With GGA-PBEsol, we obtain for tetragonal Ba1 O2 S1 Sn1 [P4/mmm] a density of states at the Fermi level of 0.130 states/eV per atom. With GGA-PBEsol, we obtain for trigonal In2 O1 Si1 Ti4 [P-3m1] a density of states at the Fermi level of 0.798 states/eV per atom.